First-principles data

Ru4IrCu3Al6 (space group Amm2), Ga substituting for Al (site 3 of 6), 16.7% Ga; optB88-vdW; density of states within about 0.4 eV of the Fermi level: 0.475 states/eV per atom
HfTiO4 (space group P21); r²SCAN; calculated widest gap near the Fermi level: 3.137 eV; calculated gap between filled and empty levels: 3.137 eV; vs lab value: HfTiO4 (orthorhombic, Pbcn): optical gap = 3.42 eV (film, annealed, indirect allowed transition, XPS Hf:Ti 0.38:0.62, optical absorption)
SbVTe<sub>4</sub>, 2D sheet; PBEsol; net moment: 0.17 μB/atom
ordered AlAs<sub>0.5</sub>Sb<sub>0.5</sub> (space group P3m1, #156), Vac<sub>As</sub><sup>0</sup>, calculated in a cell of 36 atoms; PBEsol; mean outward shift of the defect site's first shell of neighbours: -0.407 Å; largest shift of a host atom: 1.201 Å
Sc4InN5 (space group I4/mmm); PBE; energy of formation: -1.42 eV/atom
Ti<sub>2</sub>CN (space group R-3m, #166); PBE; lattice constant a: 3.030 Å; lattice constant c: 14.89 Å; density: 5.124 g/cm³; mean distance to the nearest neighbour: 2.142 Å; shortest distance between two atoms: 2.138 Å
FePdNi(010) slab (space group Imm2, #44), thickness t = 8.8 Å; WC; calculated band gap: 0.00 eV
GeSi<sub>2</sub>N<sub>4</sub> (space group Pm, #6), O<sub>N</sub> (site 4 of 8), site fraction 1/16; MACE-MPA-0 (machine-learned potential); substitution energy: -1.86 eV
Ta<sub>2</sub>TiC<sub>3</sub> (space group P-3m1, #164), Vac<sub>C</sub><sup>0</sup> (next to 6 Ta), calculated in a cell of 24 atoms; PBE; mean outward shift of the defect site's first shell of neighbours: 0.030 Å; largest shift of a host atom: 0.040 Å
ordered MgSi<sub>0.75</sub>Ge<sub>0.25</sub>N<sub>2</sub> (space group P1, #1); PET-OMat-S (machine-learned potential); transverse speed of sound in a polycrystal: 5.453 km/s; elastic Debye temperature: 806.1 K
In3PSb2 (space group Pmm2); PBEsol; energy of formation: -0.08 eV/atom
ordered GaP<sub>0.5</sub>As<sub>0.5</sub>(100) slab (space group Pmn2<sub>1</sub>, #31), thickness t = 7.9 Å; HSE06@PBE; electron affinity: 3.53 eV